Computed values

With r²SCAN, we obtain for rhombohedral Co3FeSi4 [R3] an elastic constant (C15) of -0.2 GPa.